Q: What does HSE06 give for an As3≡Ga• dangling bond near the HfO2/GaAs(110) interface (1.0 Å into the GaAs from interface 2, the lower (110) face of GaAs against HfO2, total charge +1, reaction: Ga-H + H on an anion → bare Ga + H2) (remark: one path at one site in one model; the reactants have a lower arrangement; not checked against measurements)?
A: The energy of the reaction's starting state measured from an isolated uncharged dangling bond, H2 in vacuum and a hole at the GaAs valence-band top is -0.50 eV.

Q: What does r²SCAN give for a threefold-coordinated Ga with a dangling bond, bonded to two As and one O, near the interface of Al2O3 on the Ga-terminated GaAs(001) surface (0.5 Å into the GaAs from interface 2, the lower cation-terminated (001) face of GaAs against Al2O3, total charge +1, reaction: Ga-H + H on an anion → bare Ga + H2) (remark: one path at one site in one model; not checked against measurements)?
A: The energy of the reaction's starting state measured from an isolated uncharged dangling bond, H2 in vacuum and a hole at the GaAs valence-band top is -0.96 eV, the saddle-point energy referenced to the lone neutral dangling bond, a free H2 molecule and a hole at the GaAs VBM is -0.18 eV and the ΔE of the final state (reference: dangling bond alone at q = 0, free H2, one hole at the GaAs VBM) is -0.46 eV.